Simulation summary

Q: What does DFT-r2SCAN give for Sr3Ta2O8 in R-3m?
A: The hole effective mass in the ab plane is 2.7 m_e and the effective hole mass along the crystallographic c axis is 4.5 m_e.